At the Tersoff (force field) level, SiC (Cm, monoclinic) shows a ΔE_mix vs. C2/m Si and C2/m C of -407.9 meV per atom.